First-principles data

compound	theory	remark	theoretical insulator gap [eV]
a-LaO1.29N0.14/gallium nitride	dielectric-dependent PBE0	a learned potential made the glass	3.918